## TaN (P-6m2), WC-type structure, in biaxial tension in (0001), equal strains in the plane, free along its normal
DFT (PBEsol) results
in-plane Cauchy stress (σ1 + σ2)/2 under 0.8% biaxial strain: 6.44 GPa
in-plane Cauchy stress (σ1 + σ2)/2 under 2% biaxial strain: 15.3 GPa
in-plane Cauchy stress (σ1 + σ2)/2 under 4% biaxial strain: 28.2 GPa
in-plane Cauchy stress (σ1 + σ2)/2 under 6% biaxial strain: 38.9 GPa
in-plane Cauchy stress (σ1 + σ2)/2 under 8% biaxial strain: 47.6 GPa
in-plane Cauchy stress (σ1 + σ2)/2 under 10% biaxial strain: 54.5 GPa

## pair of neutral B and Cl atoms in vacuum, lowest electronic state found, the interaction energy over the bare nuclei's repulsion
scalar-relativistic r2SCAN results
remark: not checked against measurements
screening function of the repulsive pair potential at 0.7 Å: 0.0581
screening function of the repulsive pair potential at 0.8 Å: 0.0422
screening function of the repulsive pair potential at 0.9 Å: 0.0280
screening function of the repulsive pair potential at 1 Å: 0.0169
screening function of the repulsive pair potential at 1.1 Å: 0.00875
screening function of the repulsive pair potential at 1.2 Å: 0.00295

## amorphous InGaZnO_x (In/Ga/Zn molar ratio 2/1/2), Ga atom (with a share of the trapped electrons; neighbours O at 1.86, 1.90, 1.91 and 1.99 Å; nearest metal In at 2.65 Å; 2.7 Å from the defect) at interstitial H (charge -1; as a hydroxyl; nearest metals Zn at 2.3 Å, In at 2.5 Å, Zn at 2.5 Å, In at 2.6 Å and Ga at 2.7 Å)
r2SCAN meta-GGA results
remark: such values missed their lab check; a learned potential made the glass; it may ionize in a larger cell; metals trap two of the electrons, and in HSE06 such forms are almost never as stable as charge +1; includes a lasting rearrangement of the glass
C_Q (e²qQ/h) of ⁷¹Ga: -8.7 MHz
asymmetry parameter of the nuclear quadrupole interaction: 0.82

## wurtzite InN (P63mc), 300 K, relaxation-time approximation
PBEsol (partly with r2SCAN force constants) + Boltzmann transport (3- and 4-phonon and isotope scattering) results
remark: the host's gap nearly or wholly closes in this functional
upper cutoff frequency for 10% of the cumulative phonon thermal conductivity: 0.74 THz
upper cutoff frequency for 50% of the cumulative phonon thermal conductivity: 2.5 THz
upper cutoff frequency for 90% of the cumulative phonon thermal conductivity: 4.6 THz

## the gas-phase dissociative ionization e⁻ + Mo(NtBu)2(OH)2 → Mo(NtBu)2(OH) + OH⁺ + 2 e⁻
r2SCAN-D4//ωB97X-D3(BJ) results
remark: not checked against measurements
thermodynamic threshold (T = 0 K): 17.41 eV

## Al2O3/SiO2/(001) Si heterostructure, mean line of the regular Si atoms inside the amorphous SiO2 on the channel's upper face in a stack
HSE06 ΔSCF results
remark: one small model of the interface; includes this model's interface dipole
Si 2p BE (vs. Si VBM, calibrated to one measured line): 103.02 eV

## SnCl4(ads) on a-Al2O3, OH site density 7.2 /nm², coverage 0.90 per nm², intact
ωB97M-V//r2SCAN+rVV10 results
remark: not checked against measurements; one small patch, and a learned potential made the glass; the surface is metastable, as it has a lower form
adsorption energy, defined as E(adsorbate/surface) − E(surface) − E(free adsorbate): -1.64 eV

## SiCl(CH3)3 + BH3 → SiH(CH3)3 + BH2Cl ligand-exchange transition state in the gas phase, singlet path
ωB97X-D3(BJ) results
Si-Cl distance (breaking bond): 2.40 Å
Mayer bond order for the Si-Cl bond being cleaved: 0.54
B-H distance (breaking bond): 1.24 Å
Mayer bond order for the B-H bond being cleaved: 0.65
d(Si–H) of the forming bond: 1.86 Å
Mayer bond order between the bond-forming Si and H atoms: 0.30

## rutile-phase TiO2 containing 2 Al in place of Ti and 1 vacant O site per 16 formula units, lowest arrangement found, (110) film clamped to the lattice of SnO2, space group P1, the ideal rutile cell's axes a ≤ b
DFT-LDA results
remark: the same calculation in r2SCAN+rVV10 missed its lab check; the rutile cell can't hold a distortion that may lower it; for one orientation of the dopants; the cell is polar, so this may be a frozen ferroelectric's response; r2SCAN+rVV10 missed a lab check of how strain shifts anatase's soft mode; undoped rutile TiO2 comes out much too soft
soft-mode frequency along the a axis: 73 cm-1
b-axis soft-mode frequency: 73 cm-1
soft-mode frequency along the c axis: 30 cm-1
Δε_soft/ε_ion along a: 0.16
Δε_soft/ε_ion along b: 0.25
fractional soft-mode contribution to ε_ion along c: 0.27

## product complex for the gas-phase protonolysis reaction RuOF4 + N2H4 → RuO(NH2NH)F3 + HF, singlet
ωB97X-D3(BJ) results
remark: spin-contaminated
S − S(separated reactants) at 298 K and 1 bar: -136.8 J/(mol K)
length of the additional F-H bond between the two reactants: 1.44 Å
bond order (Mayer) of the additional F···H bonding interaction between the reactants: 0.19
net Hirshfeld charge on the first reactant moiety: -0.50 e
magnitude of the net spin population on the first reactant's atoms: 0.91

## SiMe4 adsorbed on β-Si3N4(0001) with 6.0 OH and 6.0 NH per nm², coverage 0.67 per nm², intact
HSE06-D3//r2SCAN+rVV10 results
remark: not checked against measurements; the surface is metastable, as it has a lower form
adsorption energy, defined as E(adsorbate/surface) − E(surface) − E(free adsorbate): -0.43 eV

## the aqueous equilibrium [GeF(OH)3(H2O)] + HF ⇌ [GeF2(OH)2(H2O)2]
ωB97M-V/SMD//B3LYP-D4 with no outer waters results
remark: not checked against measurements, and ωB97M-V/SMD's mean absolute error on binding constants is 8.1 log units
log K at 25 °C: 0.8
ΔG° of reaction at 25 °C: -4.4 kJ mol⁻¹

## α-quartz SiO2 (P3221), C on O's site next to interstitial H, in its lowest form at each charge
HSE06 hybrid DFT results
remark: the supercell may bias an open shell's anisotropy; not checked against measurements
rate of change of formation energy with (001) in-plane biaxial tensile strain at charge 0: -41 meV/%
rate of change of the formation energy with uniaxial-stress tensile strain along [100], q = 0, lowest value over orientations: -40 meV/%
highest slope of formation energy vs. tensile strain among defect orientations, uniaxial stress along [100], charge 0: -6 meV/%

## amorphous In-Zn oxide (In:Zn = 1:3), Zn atom (bonded to 4 O; 2.47 Å from the defect) at interstitial H (charge -1; as a hydroxyl; nearest metals In at 2.4 Å, Zn at 2.5 Å, Zn at 2.6 Å, Zn at 2.8 Å and Zn at 2.9 Å)
HSE06 on r2SCAN geometries results
remark: such values missed their lab check; a learned potential made the glass; it may ionize in a larger cell; metals trap two of the electrons, and in HSE06 such forms are almost never as stable as charge +1; includes a lasting rearrangement of the glass
⁶⁷Zn quadrupolar coupling constant C_Q: -22.2 MHz

## the gas-phase reaction FeI3 → FeI2 + I
ωB97M-V//PBE0-D3(BJ) results
remark: unsure, as CCSD(T) disagrees
bond dissociation enthalpy, ΔH_298: 85.8 kJ mol⁻¹
G(products) − G(reactants) at 298 K and 1 bar: 51 kJ mol⁻¹
G(products) − G(reactants) at 500 K and 1 bar: 27 kJ mol⁻¹
G(products) − G(reactants) at 700 K and 1 bar: 2 kJ mol⁻¹

## the (30-32)[1-210] symmetric tilt grain boundary in hcp Re
DFT (PBEsol) results
remark: the same calculation in r2SCAN missed its lab check
grain boundary energy per unit area: 1.413 J/m²